substitutional Al at the Ti site in an amorphous HfO2 stack between TiN(001) electrodes with 5.2 extra O/nm², 0.9 Å from the outermost electrode layer at interface 1, site with 5 N + 1 O nearest neighbours, areal density 8.6×10¹³ cm⁻²; r2SCAN meta-GGA (remark: one site in one model; the defect moves or rebonds away from this site; includes another atom's leaving its site; includes a wider rearrangement of the stack; not checked against measurements); E_f(E_F = electrode Fermi level) vs. fcc Al and hcp Ti: 0.75 eV